First-principles data

VCoNiSi3 in No. 160, Ta replacing vanadium, 1 of 4 replaced
functional: WC
computed width of the largest electronic gap close to E_F: 0.370 eV
computed highest occupied to lowest unoccupied eigenvalue gap: 0.370 eV